formula & space group & method & result \\
\hline
Y3Mg3CuAg2 & P-62m, no. 189 & r2SCAN meta-GGA & absorption of a small sphere in water (400 to 700 nm) 26 μm²/μm³; absorption of a small sphere in water (700 to 1350 nm) 5.3 μm²/μm³ \\
Nb5B2S2 & Cmce, no. 64 & r2SCAN meta-GGA & mean Bader basin volume (Nb) 13.5 Å³; mean Bader basin volume (B) 11.0 Å³; mean Bader basin volume (S) 17.9 Å³ \\